We ran GGA-PBEsol on WSiC2 [P3m1, trigonal] and found that its DOS within ~0.4 eV of EF is 0.331 states/eV per atom.
We ran GGA-PBE on Mg4HfN4 [P-43m, cubic] and found that its mh* (harmonic average over directions) is 1.241 m₀.
We ran GGA-PBE on ordered Mg0.2Zn0.8O [R3m, rhombohedral] (under biaxial strain of -2.25% in the (0001) plane) and found that its strain energy per atom is 10.43 meV/atom and its average in-plane normal stress (+ tensile, − compressive) is -5.450 GPa.
When ZrPb2O [Cmmm, orthorhombic] is calculated with GGA-PBEsol, the average volume per atom is 24.1 Å^3/atom.
We ran PET-MAD-S 1.6 (machine-learned potential) on Ta4VCN4 [Cm, monoclinic] (under uniaxial strain of +1.5% in the [001] direction) and found that its average volume per atom is 10.6 Å^3/atom.
We ran GGA-PBEsol on CsRbAgInCl6 [F-43m, cubic] and found that its average volume per atom is 27.6 Å^3/atom.
When TiTaSiGe [Pmmn] (+1.2% biaxial strain in the (100) plane) is calculated with MACE-MPA-0 (machine-learned potential), the average volume per atom is 16.1 Å^3/atom.
When Mg2VF8 [I-42m, tetragonal] is calculated with PBE+U, the net spin moment is 0.09 μB/atom.